Calculated properties

Crystal & Space group & Case & Theory & Remark & Result \\
\hline
CaCuSb & P63/mmc & (11-20) surface, 6.6 Å film & HSE03+SOC & doubtful: it includes the strain energy of another functional's geometry & surface energy 0.90 J/m2 \\
Rb$_{2}$KAt$_{3}$ & P-3m1, #164 & (11-20) surface, 5.2 Å slab & BEEF-vdW & - & electron affinity 2.63 eV \\